Simulation summary

## BiHf7O16 in P1, (211) surface
r2SCAN results
remark: may be polar
surface energy γ: 1.18 J m-2

## FePd3In in Cmmm, (010) surface
r2SCAN results
surface energy γ: 1.00 J m-2